HSE06 hybrid DFT run on SiGeC3 (space group Cm, #8) (remark: doubtful: it includes the strain energy of another functional's geometry) finished: enthalpy of mixing ΔH_mix from the Cm end members Si2C3 and Ge2C3 = -0.808 meV/atom